DFT results

PBE+D3(BJ) predicts that In4Te2SeS in P3m1 (+0.75% biaxial strain in the (0001) plane) has an a-axis lattice constant of 4.163 angstrom, a lattice parameter c of 16.73 angstrom, a D$_{calc}$ of 5.459 g/cm3, a mean nearest-neighbour (NN) spacing of 2.723 angstrom, a minimum distance from Se to its nearest neighbors of 2.685 angstrom and a longest Se–neighbour distance in the first coordination sphere of 2.685 angstrom. PBEsol gives TiTaO$_{4}$ in Cmmm an a-axis lattice constant of 6.619 angstrom, a unit-cell edge length b of 6.748 angstrom, a lattice parameter c of 2.984 angstrom, a D$_{calc}$ of 7.298 g/cm3 and a mean nearest-neighbour (NN) spacing of 1.997 angstrom. PBE gives MgTbCo in Pnma an a-axis lattice constant of 7.024 angstrom, a unit-cell edge length b of 3.903 angstrom and a lattice parameter c of 8.644 angstrom. PBE predicts that HfZrO4 in Pmn21 (at 2 GPa) has an a-axis lattice constant of 3.239 angstrom, a unit-cell edge length b of 9.726 angstrom, a lattice parameter c of 4.862 angstrom, a D$_{calc}$ of 7.237 g/cm3 and a mean nearest-neighbour (NN) spacing of 2.094 angstrom. PBE+U gives Na$_{2}$InMnF$_{8}$ in Cmcm an a-axis lattice constant of 7.190 angstrom, a unit-cell edge length b of 14.20 angstrom and a lattice parameter c of 6.682 angstrom. PBE+U gives K$_{4}$MgFe$_{3}$F$_{12}$ in Cmmm an a-axis lattice constant of 8.387 angstrom, a unit-cell edge length b of 16.61 angstrom and a lattice parameter c of 4.126 angstrom. PBEsol gives β-lithium aluminide in Fd$\bar{3}$m an a-axis lattice constant of 6.320 angstrom, a D$_{calc}$ of 1.785 g/cm3, a mean nearest-neighbour (NN) spacing of 2.737 angstrom, a minimum distance from Al to its nearest neighbors of 2.737 angstrom and a longest Al–neighbour distance in the first coordination sphere of 2.737 angstrom. When it is measured, a = 6.37 Å (NaTl type, 300 K) and the density is 1.725 g/cm³ (δ, cubic). PBE gives FeMoAs$_{2}$ in Pmn2$_{1}$ (biaxially strained by -1.5% in the (100) plane) an a-axis lattice constant of 3.399 angstrom, a unit-cell edge length b of 5.722 angstrom, a lattice parameter c of 6.248 angstrom, a D$_{calc}$ of 8.243 g/cm3, a mean nearest-neighbour (NN) spacing of 2.455 angstrom and a minimum distance from Mo to its nearest neighbors of 2.441 angstrom. PBEsol predicts that Ag2AsO3F in C2/c (-1.5% uniaxial strain along [100]) has an a-axis lattice constant of 9.620 angstrom, a unit-cell edge length b of 5.404 angstrom, a lattice parameter c of 15.19 angstrom, a D$_{calc}$ of 6.045 g/cm3, a mean nearest-neighbour (NN) spacing of 1.882 angstrom and a minimum distance from Ag to its nearest neighbors of 2.277 angstrom. PBE predicts that Ga5P3As2 in R3m (-2.25% biaxial strain in the (0001) plane) has an a-axis lattice constant of 3.871 angstrom, a lattice parameter c of 48.98 angstrom, a D$_{calc}$ of 4.635 g/cm3, a mean nearest-neighbour (NN) spacing of 2.387 angstrom, a minimum distance from Ga to its nearest neighbors of 2.373 angstrom and a longest Ga–neighbour distance in the first coordination sphere of 2.478 angstrom. rev-vdW-DF2 gives PbGe$_{2}$C in P3m1 (biaxially strained by -3% in the (0001) plane) an a-axis lattice constant of 3.145 angstrom, a lattice parameter c of 8.976 angstrom, a D$_{calc}$ of 7.870 g/cm3, a mean nearest-neighbour (NN) spacing of 2.190 angstrom, a minimum distance from Pb to its nearest neighbors of 2.878 angstrom and a longest Pb–neighbour distance in the first coordination sphere of 3.145 angstrom. PBEsol predicts that YSc$_{2}$InN$_{4}$ in C2/m has an a-axis lattice constant of 10.85 angstrom, a unit-cell edge length b of 3.277 angstrom, a lattice parameter c of 5.621 angstrom, a D$_{calc}$ of 5.891 g/cm3, a mean nearest-neighbour (NN) spacing of 2.272 angstrom and a lattice angle β of the conventional cell of 99.49 °. PBE+D3(BJ) gives Hf$_{2}$Pt$_{2}$SSe$_{7}$ in P3m1 (biaxially strained by -0.75% in the (0001) plane) an a-axis lattice constant of 3.676 angstrom, a lattice parameter c of 22.53 angstrom, a D$_{calc}$ of 8.386 g/cm3, a mean nearest-neighbour (NN) spacing of 2.564 angstrom, a minimum distance from Se to its nearest neighbors of 2.504 angstrom and a longest Se–neighbour distance in the first coordination sphere of 2.674 angstrom. PBE+U gives LiV$_{6}$O$_{15}$F in Amm2 an a-axis lattice constant of 3.634 angstrom, a unit-cell edge length b of 10.09 angstrom and a lattice parameter c of 15.56 angstrom. PBEsol predicts that PtPdTe2Se2 in P3m1 (+3% uniaxial strain along [11-20]) has an a-axis lattice constant of 3.912 angstrom, a lattice parameter c of 19.38 angstrom, a D$_{calc}$ of 9.068 g/cm3, a mean nearest-neighbour (NN) spacing of 2.592 angstrom, a minimum distance from Pt to its nearest neighbors of 2.562 angstrom and a longest Pt–neighbour distance in the first coordination sphere of 2.667 angstrom. LDA predicts that MgZnF$_{4}$ in Cmmm (biaxially strained by -1.5% in the (001) plane) has an a-axis lattice constant of 6.385 angstrom, a unit-cell edge length b of 6.415 angstrom, a lattice parameter c of 3.095 angstrom, a D$_{calc}$ of 4.341 g/cm3, a mean nearest-neighbour (NN) spacing of 1.943 angstrom and a minimum distance from Mg to its nearest neighbors of 1.925 angstrom.